Calculated properties

Formula, Space group, Case, Theory, Remark, Result
wurtzite AlN, P63mc, "(10-10) surface, 16.3 Å film", MEAM (force field), -, surface energy γ 1.61 J/m²
GeN4Si2, "Pm, #6", "point defect C_N (site 4 of 8), 12.5% C", DFT (PBEsol), -, total spin magnetic moment of the cell 0.999 μB; largest local magnetic moment (spin contribution) 0.368 μB
CaClF, "P63/mmc, #194", "point defect Sc_Ca, 1 in 8", DFT (PBEsol), -, total spin magnetic moment of the cell 0.998 μB; largest local magnetic moment (spin contribution) 0.687 μB
RuO2, -, "(100) film, about 11 Å thick", RPBE, -, calculated band gap Eg 0.00 eV
MoSe4Te4W3, "Pm, #6", -, r2SCAN+rVV10, doubtful: it includes the strain energy of another functional's geometry, E_f -0.36 eV/atom
BiIn2SbTe6, "Cm, #8", "point defect Pb_In (site 2 of 2), 1 in 6", PET-OMAD-S (machine-learned potential), doubtful: it includes the strain energy of another functional's geometry, ΔE_sub 0.21 eV
In2BAs3, Imm2, "(100) surface, 5.9 Å film", PET-OMAD-S (machine-learned potential), -, surface energy γ 0.49 J/m²
CdMg2O4Zn, "Cm, #8", "(010) slab, 5.1 Å film", DFT (PBE), -, valence band maximum below the vacuum level 5.59 eV